Calculated properties

pre-reaction complex of the gas-phase protolysis IrCl(CO)<sub>3</sub> + H<sub>2</sub>O<sub>2</sub> → Ir(OOH)(CO)<sub>3</sub> + HCl, singlet spin state by ωB97X-D3(BJ) -> iridium–chlorine distance for the bond that the reaction cleaves 2.34 angstrom, Ir-Cl Mayer bond order (bond broken by the reaction) 0.68, hydrogen–oxygen distance for the bond that the reaction cleaves 0.98 angstrom, H-O Mayer bond order (bond broken by the reaction) 0.93, iridium–oxygen distance for the bond that the reaction forms 3.55 angstrom, Mayer bond order of the Ir–O bond formed in the reaction 0.03